Simulation summary

DFT-r2SCAN predicts that the (10-11) NaBaAs surface (P6_3/mmc) (remark: perhaps lowered by a distortion) has a surface energy of 0.47 J/m².

r2SCAN+U+rVV10 gives Co2ClF3 (P2/m) a density of 4.36 g/cm³ and an energy above competing phases of 33 meV/atom.

DFT-r2SCAN predicts that VMoCoAgZnSi (P1) (remark: the magnetic order is undecided) has a net moment of 0.00 μB per atom.

PET-MAD, harmonic, on a structure that the potential relaxed and DFT didn't predicts that La2Mg3Ge3 (Pnma) has a lowest optical phonon at Γ (negative if imaginary) by a learned potential of 36 cm⁻¹, a highest phonon at Γ without the LO shift by a learned potential of 309 cm⁻¹, a lowest phonon among the waves that double the cell (negative if imaginary) by a learned potential of 20 cm⁻¹, a most imaginary phonon (negative, or 0 if there is none) by a learned potential of 0 cm⁻¹, a top of the phonon spectrum by a learned potential of 310 cm⁻¹ and a mean phonon frequency by a learned potential of 156 cm⁻¹.

Experimentally, TeO3 (R-3c) has a formation enthalpy of -0.902 eV/atom (298 K). DFT-r2SCAN gives TeO3 (C2) an energy of formation of -0.63 eV per atom.

DFT-r2SCAN gives Mn2TiO6 (P4_2/mnm) an energy of formation of -2.43 eV per atom.

DFT-r2SCAN gives La2FeTiAsN3 (P4/nmm) an energy of formation of -1.49 eV per atom.

DFT-r2SCAN gives InWO3 (P-1) a density of 8.49 g/cm³, an energy above competing phases of 8 meV/atom and a cohesive energy of 5.65 eV/atom.

r2SCAN+U predicts that LaMo2O6 (P2_1) has a largest atomic moment of 1.05 μB, a magnetisation of 0.00 T and a lead of parallel spins over the best other order of -3 meV per magnetic atom.

r2SCAN+rVV10 predicts that BiAlSe2F4 (C2/m) has an energy of formation of -2.40 eV per atom.

r2SCAN+U+rVV10 predicts that CuFe(CO3)2 (P-1) has an energy of formation of -1.42 eV per atom.

r2SCAN+U gives the (100) spinel MnFe2O4 surface (Fd-3m) (remark: may be polar) a surface energy of 1.49 J/m².

DFT-r2SCAN gives triclinic WO3 (P-1) a shear modulus of 43 GPa and a Young's modulus of 97 GPa.

r2SCAN+U gives CrGe2O6 (Fdd2) a density of 5.78 g/cm³ and an energy above competing phases of 21 meV/atom.

DFT-r2SCAN gives Ba2CuTiN3 (Pmma) a theoretical least direct gap of 0.74 eV.

DFT-HSE06 predicts that Fe2Se3 (R-3c) has a theoretical least direct gap of 1.25 eV.